Computed values

Task: estimate the ωB97M-V/C-PCM//B3LYP-D4 result for the aqueous Si(OH)3-GeH3 + HF2⁻ reaction (Si–Ge cleavage, SiGe cluster model) (microsolvated by 3 extra waters, 1 mol/L etchant, associative route) (remark: this method missed its lab check).
Answer: G(INT2) − G(separated reactants) at 25 °C (bond broken, new group on the center) 5.1 kJ/mol